| crystal | symmetry | system | theory | remark | result |
|---|---|---|---|---|---|
| intermetallic Rh2In2Sn (100) | P4/mbm, #127 | 10.6 Å thick film | optPBE-vdW | doubtful: it includes the strain energy of another functional's geometry | surface energy 1.2 J/m2 |
| Co2Pt3 | Fmmm | - | PBEsol | doubtful: it relaxed to a cell whose proportions differ from the given one's by over 8% | magnetic moment 1.0 μB/atom |
| Ge7Si5 | Pm, #6 | neutral vacancy on the Ge sublattice (site 1 of 7), 24-atom simulation cell, Ge-rich chemical potentials | MS2 | doubtful: it includes the strain energy of another functional's geometry | formation energy 3.2 eV |
| Ti2MoSb (titanium molybdenum antimonide) | P4/mmm, #123 | Zr atom occupying a Ti lattice site, 1 in every 16 substituted | AM05 | - | density of states within about 0.4 eV of the Fermi level 0.736 states/eV per atom |